{"formula": "triclinic SnPb2O4", "sg": "#1", "xc": "r2SCAN meta-GGA", "calculated energy gap [eV]": 2.34}
{"formula": "cubic NbPtNi4", "sg": "#216", "xc": "r2SCAN meta-GGA", "lowest zone-center optical phonon frequency (negative if imaginary) [cm-1]": 128.3}
{"formula": "rhombohedral Rb2K2BeAs2", "sg": "#166", "xc": "r2SCAN meta-GGA", "CBM effective mass [m_0]": 0.29}
{"formula": "monoclinic ordered Ge0.875Si0.125", "sg": "#8", "xc": "GFN1-xTB (tight binding)", "volume [A^3/atom]": 24.0}